## alumotantite (AlTaO4)
r2SCAN (on a learned potential's structures, which DFT didn't relax again where its forces were small, with any size correction from that potential's own relaxations) results
migration barrier for O by vacancies in all three directions: 2.01 eV

## ZnIn2SnO6 (R3)
r2SCAN (on a learned potential's structures, which DFT didn't relax again where its forces were small, with any size correction from that potential's own relaxations) results
migration barrier for O by vacancies in all three directions: 1.12 eV

## Bi2Ti4O11 (C2/c)
r2SCAN (on a learned potential's structures, which DFT didn't relax again where its forces were small, with any size correction from that potential's own relaxations) results
remark: here with no correction for the supercell's size
migration barrier for O by vacancies in all three directions: 1.07 eV

## Gd3AlO6 (#36)
r2SCAN (on a learned potential's structures, which DFT didn't relax again where its forces were small, with any size correction from that potential's own relaxations) results
remark: here with no correction for the supercell's size
migration barrier for O by vacancies in all three directions: 1.76 eV

## Al2MoO6 (#136)
r2SCAN (on a learned potential's structures, which DFT didn't relax again where its forces were small, with any size correction from that potential's own relaxations) results
migration barrier for O by vacancies in all three directions: 1.61 eV

## InRuO4 (#14)
r2SCAN (on a learned potential's structures, which DFT didn't relax again where its forces were small, with any size correction from that potential's own relaxations) results
remark: here with no correction for the supercell's size
migration barrier for O by vacancies in all three directions: 1.75 eV

## LuAlO3 perovskite
r2SCAN (on a learned potential's structures, which DFT didn't relax again where its forces were small, with any size correction from that potential's own relaxations) results
migration barrier for O by vacancies in all three directions: 0.74 eV

## InAlO3 (P63/mmc), ion: O, by: vacancy, directions: 3
r2SCAN (on a learned potential's structures, which DFT didn't relax again where its forces were small, with any size correction from that potential's own relaxations) results
remark: here with no correction for the supercell's size
migration barrier for O by vacancies in all three directions: 1.69 eV